Computed values

TM predicts that a neutral Ga-on-Sb antisite (GaSb) (site 1 of 2) in Ga7As5Sb2 (space group P1) (relative to the pure elements, supercell of 28 atoms) (remark: doubtful: it includes the strain energy of another functional's geometry) has an E_f of 1.32 eV.

DFT-PBEsol gives a neutral Pt-on-Ge antisite (PtGe) (site 1 of 2) in platinum digermanide (space group P-1) (36-atom cell, Ge-rich growth conditions) an E_f of 2.17 eV.

DFT-HSE06 gives a neutral O interstitial defect (O_i) in Al3PSb2 (space group Pm) (relative to the pure elements, supercell of 48 atoms) (remark: doubtful: it includes the strain energy of another functional's geometry) an E_f of -2.70 eV.

r²SCAN+rVV10 gives a neutral In-on-Sb antisite (InSb) in In3GaAs3Sb (space group R3m) (relative to the pure elements, supercell of 32 atoms) (remark: doubtful) an E_f of 1.39 eV.

DFT-HSE06 predicts that a neutral N-site vacancy (VN) (site 3 of 4) in ScIn6GaN8 (space group C2/m) (relative to the pure elements, supercell of 32 atoms) (remark: doubtful: it includes the strain energy of another functional's geometry) has an E_f of 2.36 eV.

DFT-r2SCAN gives a neutral As-site vacancy (VAs) in InGaAsSb (space group Pmn21) (relative to the pure elements, supercell of 32 atoms) an E_f of 2.88 eV.

MS-B86bl gives a neutral Pd vacancy (site 5 of 5) in HfPd14Al (space group P4/mmm) (32-atom cell, from the pure elements) (remark: doubtful: it includes the strain energy of another functional's geometry) an E_f of 1.63 eV.

r²SCAN+SOC gives a neutral native C interstitial (C_i) in Ta2Nb4C3N3 (space group P-3m1) (relative to the pure elements, supercell of 48 atoms) (remark: doubtful: it includes the strain energy of another functional's geometry) an E_f of 4.44 eV.